Calculated properties

DFT (LDA) gives yttrium monotelluride (space group P4/nmm) a density of states within about 0.2 eV of the Fermi level of 0.501 states/eV per atom and a mean Fermi velocity of 5.859 10⁵ m/s.
LAK gives Ga2Al4PNAs4 (space group Cm) an electron effective mass of 0.17 electron masses.